Relaxed structures from a DFT study of a free-standing (110) film of 6 cation layers cut from rutile (P42/mnm) TiO2; 2×1 cell, bare, doped with 1 Ge for Ti per 38 Å² cell

They can include metastable forms, forms that only their symmetry keeps from distorting, and reference structures, such as a clean host or a free molecule. Many lattices were held, and may come from another functional. Learned potentials proposed many of the starting structures, and made any amorphous part.

A film (1 Ge, 48 O and 23 Ti atoms), relaxed in r2SCAN+rVV10:
72
Lattice="5.9013 0 0 0 6.4826 0 0 0 32.9" pbc="T T F"
O 2.944 3.25 6.98
O 5.895 3.25 6.98
Ti 1.468 3.25 8.039
Ti 4.419 3.25 8.039
O 1.469 1.23 8.158
O 4.42 1.23 8.158
O 1.469 5.269 8.158
O 4.42 5.269 8.158
Ti 2.944 0.008 8.5
Ti 5.895 0.008 8.5
O 2.945 3.249 9.528
O 5.895 3.249 9.529
O 2.945 0.008 10.288
O 5.895 0.008 10.288
Ti 2.945 3.249 11.344
Ti 5.895 3.249 11.346
O 1.47 1.965 11.531
O 4.42 1.965 11.531
O 1.47 4.532 11.532
O 4.42 4.532 11.532
Ti 1.469 0.007 11.697
Ti 4.42 0.007 11.697
O 2.945 0.007 12.843
O 5.895 0.007 12.843
O 2.945 3.249 13.528
O 5.896 3.248 13.529
Ti 1.472 3.249 14.698
Ti 4.42 3.249 14.697
O 1.47 1.272 14.826
O 4.42 1.272 14.826
O 1.47 5.225 14.826
O 4.421 5.225 14.826
Ti 2.946 0.007 14.982
Ti 5.897 0.008 14.982
O 2.945 3.248 16.078
O 5.896 3.248 16.073
O 2.946 0.006 16.835
O 5.896 0.006 16.835
Ti 2.946 3.248 17.939
Ti 5.896 3.248 17.923
O 1.469 1.982 18.085
O 4.422 1.982 18.084
O 1.469 4.513 18.084
O 4.421 4.513 18.084
Ti 1.47 0.007 18.21
Ti 4.42 0.007 18.211
O 2.945 0.006 19.377
O 5.896 0.006 19.381
O 2.944 3.248 20.077
O 5.895 3.248 20.064
Ti 1.454 3.244 21.22
Ti 4.435 3.244 21.22
O 1.472 1.286 21.369
O 4.417 1.286 21.369
O 1.472 5.21 21.371
O 4.418 5.21 21.371
Ti 2.944 0.004 21.549
Ti 5.894 0.004 21.546
O 2.944 3.248 22.634
O 5.895 3.248 22.603
O 2.944 0.008 23.375
O 5.894 0.008 23.373
Ti 2.943 3.249 24.396
Ge 5.893 3.25 24.393
O 1.41 2.053 24.733
O 4.477 2.053 24.736
O 1.409 4.447 24.735
O 4.476 4.448 24.733
Ti 1.452 0.008 24.847
Ti 4.435 0.009 24.847
O 2.943 0.009 25.892
O 5.894 0.009 25.92

A film (1 Ge, 48 O and 23 Ti atoms), relaxed in r2SCAN+rVV10:
72
Lattice="5.9013 0 0 0 6.4826 0 0 0 32.9" pbc="T T F"
O 0.003 3.228 6.991
O 2.953 3.228 6.991
Ti 1.478 3.228 8.05
Ti 4.428 3.228 8.05
O 1.478 1.209 8.17
O 4.429 1.209 8.17
O 1.478 5.248 8.17
O 4.429 5.248 8.17
Ti 0.002 6.47 8.513
Ti 2.953 6.47 8.513
O 0.003 3.228 9.54
O 2.953 3.228 9.54
O 0.003 6.47 10.301
O 2.953 6.47 10.301
Ti 0.002 3.229 11.355
Ti 2.953 3.229 11.355
O 1.478 1.945 11.543
O 4.429 1.945 11.543
O 1.478 4.512 11.543
O 4.428 4.512 11.543
Ti 1.478 6.47 11.711
Ti 4.428 6.47 11.711
O 0.003 6.47 12.857
O 2.953 6.47 12.857
O 0.002 3.229 13.54
O 2.952 3.229 13.54
Ti 1.476 3.229 14.708
Ti 4.427 3.229 14.708
O 1.477 1.252 14.841
O 4.428 1.252 14.84
O 1.478 5.206 14.842
O 4.429 5.206 14.84
Ti 0.001 6.47 15
Ti 2.952 6.471 15
O 0.002 3.229 16.087
O 2.954 3.229 16.087
O 0 6.472 16.853
O 2.955 6.472 16.853
Ti 0.001 3.23 17.94
Ti 2.951 3.23 17.94
O 1.478 1.965 18.095
O 4.429 1.965 18.1
O 1.478 4.496 18.094
O 4.428 4.496 18.099
Ti 1.477 6.471 18.23
Ti 4.428 6.471 18.231
O 0.005 6.472 19.401
O 2.95 6.472 19.401
O 0.01 3.233 20.076
O 2.945 3.233 20.076
Ti 1.477 3.235 21.236
Ti 4.428 3.235 21.218
O 1.477 1.27 21.418
O 4.429 1.274 21.377
O 1.478 5.197 21.42
O 4.429 5.193 21.378
Ti 2.957 6.476 21.581
Ti 5.897 6.476 21.581
O 2.958 3.233 22.622
O 5.899 3.234 22.622
O 3.031 6.477 23.407
O 5.825 6.476 23.407
Ti 0.005 3.237 24.416
Ti 2.95 3.233 24.416
O 1.477 2.013 24.735
O 4.429 1.991 24.733
O 1.478 4.457 24.734
O 4.428 4.479 24.732
Ge 4.428 6.477 24.77
Ti 1.477 6.477 24.965
O 2.999 6.478 25.908
O 5.857 6.476 25.909

A film (1 Ge, 48 O and 23 Ti atoms), relaxed in r2SCAN+rVV10:
72
Lattice="5.9013 0 0 0 6.4826 0 0 0 32.9" pbc="T T F"
O 0.005 3.237 6.99
O 2.956 3.237 6.99
Ti 1.479 3.237 8.048
Ti 4.429 3.237 8.048
O 1.481 1.217 8.168
O 4.432 1.217 8.168
O 1.481 5.256 8.167
O 4.432 5.256 8.168
Ti 0.005 6.478 8.51
Ti 2.956 6.478 8.51
O 0.007 3.237 9.539
O 2.958 3.237 9.539
O 0.008 6.478 10.298
O 2.957 6.478 10.298
Ti 0.006 3.236 11.356
Ti 2.957 3.236 11.356
O 1.483 1.953 11.542
O 4.434 1.953 11.541
O 1.483 4.52 11.542
O 4.433 4.52 11.541
Ti 1.483 6.477 11.708
Ti 4.433 6.477 11.706
O 0.007 6.478 12.853
O 2.959 6.478 12.853
O 0.008 3.237 13.541
O 2.962 3.237 13.541
Ti 1.486 3.236 14.711
Ti 4.437 3.236 14.711
O 1.485 1.26 14.834
O 4.435 1.26 14.84
O 1.485 5.214 14.834
O 4.436 5.214 14.841
Ti 0.011 6.478 14.992
Ti 2.961 6.478 14.992
O 0.015 3.238 16.09
O 2.956 3.238 16.09
O 0.018 6.48 16.846
O 2.954 6.48 16.846
Ti 0.005 3.239 17.948
Ti 2.97 3.239 17.948
O 1.487 1.978 18.125
O 4.438 1.971 18.082
O 1.486 4.5 18.125
O 4.437 4.507 18.081
Ti 1.489 6.48 18.221
Ti 4.44 6.48 18.22
O 0.009 6.481 19.387
O 2.966 6.481 19.387
O 3.02 3.241 20.082
O 5.855 3.24 20.082
Ti 1.487 3.241 21.109
Ge 4.437 3.241 21.286
O 1.486 1.286 21.37
O 4.437 1.31 21.376
O 1.487 5.195 21.371
O 4.437 5.172 21.376
Ti 0.011 0.002 21.549
Ti 2.963 6.48 21.549
O 3.015 3.24 22.58
O 5.859 3.241 22.58
O 0.009 0.001 23.368
O 2.963 0 23.368
Ti 0.006 3.242 24.375
Ti 2.966 3.242 24.375
O 1.486 2.022 24.705
O 4.436 2.024 24.73
O 1.486 4.462 24.704
O 4.436 4.46 24.729
Ti 1.485 0.001 24.846
Ti 4.436 0.001 24.853
O 0.012 0.001 25.91
O 2.959 0.001 25.91

A film (1 Ge, 48 O and 23 Ti atoms), relaxed in r2SCAN+rVV10:
72
Lattice="5.9013 0 0 0 6.4826 0 0 0 32.9" pbc="T T F"
O 0.005 3.236 7.005
O 2.956 3.236 7.005
Ti 1.48 3.236 8.064
Ti 4.431 3.236 8.064
O 1.481 1.216 8.183
O 4.431 1.216 8.183
O 1.481 5.256 8.184
O 4.431 5.256 8.184
Ti 0.006 6.477 8.528
Ti 2.956 6.477 8.528
O 0.006 3.235 9.554
O 2.957 3.235 9.554
O 0.006 6.478 10.317
O 2.957 6.478 10.317
Ti 0.007 3.239 11.371
Ti 2.957 3.239 11.371
O 1.482 1.952 11.558
O 4.433 1.952 11.558
O 1.481 4.52 11.557
O 4.432 4.52 11.557
Ti 1.482 6.481 11.725
Ti 4.432 6.481 11.725
O 0.006 6.478 12.874
O 2.957 6.478 12.874
O 0.007 3.236 13.552
O 2.957 3.236 13.552
Ti 1.482 3.235 14.724
Ti 4.433 3.235 14.724
O 1.483 1.258 14.857
O 4.431 1.258 14.857
O 1.483 5.215 14.857
O 4.432 5.215 14.857
Ti 0.007 6.476 15.009
Ti 2.958 6.477 15.017
O 0.007 3.237 16.096
O 2.957 3.236 16.095
O 0.007 6.478 16.868
O 2.958 6.479 16.879
Ti 0.006 3.238 17.957
Ti 2.956 3.236 17.955
O 1.482 1.969 18.101
O 4.433 1.969 18.101
O 1.482 4.506 18.1
O 4.432 4.506 18.1
Ti 1.478 6.479 18.24
Ti 4.436 6.479 18.24
O 0.007 6.479 19.398
O 2.957 6.479 19.452
O 0.007 3.241 20.074
O 2.958 3.243 20.062
Ti 1.492 3.303 21.225
Ti 4.424 3.302 21.225
O 1.53 1.262 21.369
O 4.386 1.262 21.368
O 1.529 5.217 21.362
O 4.388 5.217 21.363
Ge 2.958 0.007 21.512
Ti 0.008 0.09 21.563
O 0.008 3.237 22.604
O 2.958 3.242 22.612
O 0.008 6.477 23.345
O 2.959 6.474 23.348
Ti 0.008 3.237 24.41
Ti 2.958 3.234 24.408
O 1.481 2.019 24.739
O 4.437 2.019 24.739
O 1.481 4.451 24.744
O 4.437 4.451 24.744
Ti 1.499 6.476 24.82
Ti 4.418 6.476 24.82
O 0.008 6.478 25.866
O 2.959 6.478 25.895

A film (1 Ge, 48 O and 23 Ti atoms), relaxed in r2SCAN+rVV10:
72
Lattice="5.9013 0 0 0 6.4826 0 0 0 32.9" pbc="T T F"
O 2.941 3.219 6.991
O 5.894 3.219 6.991
Ti 4.418 3.219 8.05
Ti 1.468 3.219 8.05
O 1.467 1.199 8.164
O 4.417 1.198 8.157
O 1.467 5.238 8.164
O 4.417 5.239 8.158
Ti 2.942 6.46 8.501
Ti 5.892 6.46 8.501
O 2.946 3.218 9.541
O 5.887 3.218 9.541
O 2.949 6.46 10.29
O 5.885 6.46 10.29
Ti 2.935 3.219 11.36
Ti 5.898 3.219 11.36
O 1.466 1.932 11.526
O 1.466 4.505 11.525
O 4.417 1.94 11.565
O 4.416 4.497 11.564
Ti 1.466 6.46 11.693
Ti 4.416 6.46 11.7
O 2.938 6.459 12.84
O 5.895 6.459 12.84
O 0.045 3.22 13.542
O 2.884 3.219 13.542
Ti 4.415 3.219 14.585
O 4.416 1.245 14.812
O 1.465 1.268 14.819
Ge 1.464 3.219 14.772
O 1.465 5.17 14.821
O 4.416 5.193 14.813
Ti 2.94 6.464 14.967
Ti 5.892 6.458 14.967
O 0.04 3.218 16.033
O 2.889 3.219 16.033
O 2.939 6.462 16.82
O 5.893 6.462 16.82
Ti 2.938 3.22 17.891
Ti 5.895 3.22 17.891
O 4.416 1.959 18.038
O 4.415 4.482 18.036
O 1.465 1.956 18.063
O 1.465 4.484 18.062
Ti 1.465 6.462 18.198
Ti 4.416 6.461 18.187
O 2.945 6.461 19.361
O 5.888 6.461 19.361
O 2.942 3.222 20.037
O 5.89 3.222 20.037
Ti 1.466 3.221 21.184
Ti 4.416 3.221 21.185
O 1.466 1.264 21.353
O 4.416 1.264 21.356
O 1.466 5.179 21.355
O 4.417 5.179 21.357
Ti 2.941 6.462 21.545
Ti 5.891 6.462 21.545
O 2.94 3.222 22.594
O 5.893 3.221 22.594
O 2.941 6.464 23.36
O 5.893 6.464 23.36
Ti 2.941 3.223 24.383
Ti 5.892 3.223 24.383
O 1.466 2.001 24.728
O 4.417 2.001 24.726
O 1.466 4.444 24.727
O 4.417 4.444 24.726
Ti 4.417 6.464 24.85
Ti 1.466 6.464 24.85
O 2.942 6.464 25.909
O 5.892 6.464 25.909

A film (1 Ge, 48 O and 23 Ti atoms), relaxed in r2SCAN+rVV10:
72
Lattice="5.9013 0 0 0 6.4826 0 0 0 32.9" pbc="T T F"
O 0 3.215 6.998
O 2.951 3.215 7
Ti 1.474 3.215 8.057
Ti 4.427 3.215 8.057
O 1.476 1.195 8.169
O 4.427 1.195 8.168
O 1.476 5.235 8.168
O 4.427 5.235 8.168
Ti 0.001 6.457 8.51
Ti 2.951 6.456 8.509
O 2.952 3.215 9.546
O 0.001 3.215 9.55
O 0.001 6.456 10.299
O 2.952 6.456 10.299
Ti 0.001 3.217 11.373
Ti 2.952 3.217 11.361
O 1.478 1.931 11.548
O 4.426 1.931 11.548
O 1.478 4.499 11.548
O 4.426 4.499 11.548
Ti 1.477 6.459 11.705
Ti 4.428 6.459 11.705
O 0.002 6.456 12.851
O 2.952 6.457 12.854
O 0.002 3.213 13.554
O 2.953 3.214 13.551
Ti 1.487 3.211 14.726
Ti 4.416 3.211 14.727
O 1.474 1.234 14.834
O 4.432 1.234 14.834
O 1.476 5.195 14.834
O 4.43 5.194 14.833
Ti 2.952 6.45 14.978
Ti 0.001 6.456 14.98
O 0.003 3.222 16.09
O 2.953 3.212 16.101
O 0.003 6.45 16.848
O 2.953 6.462 16.84
Ti 0.003 3.323 17.916
Ge 2.954 3.212 17.956
O 1.522 1.973 18.084
O 4.387 1.973 18.084
O 1.53 4.462 18.079
O 4.377 4.462 18.08
Ti 1.489 0.04 18.201
Ti 4.419 0.039 18.2
O 0.003 6.459 19.37
O 2.954 6.464 19.382
O 0.003 3.222 20.044
O 2.954 3.216 20.002
Ti 1.477 3.221 21.181
Ti 4.43 3.221 21.181
O 1.478 1.263 21.356
O 4.429 1.264 21.357
O 1.479 5.173 21.357
O 4.428 5.173 21.357
Ti 0.003 6.461 21.535
Ti 2.953 6.46 21.537
O 0.003 3.217 22.588
O 2.954 3.218 22.578
O 0.003 6.459 23.355
O 2.954 6.46 23.356
Ti 0.003 3.218 24.377
Ti 2.954 3.218 24.372
O 1.48 1.998 24.72
O 4.428 1.998 24.72
O 1.48 4.438 24.719
O 4.428 4.438 24.719
Ti 1.479 6.459 24.842
Ti 4.429 6.459 24.842
O 0.003 6.459 25.901
O 2.954 6.459 25.902
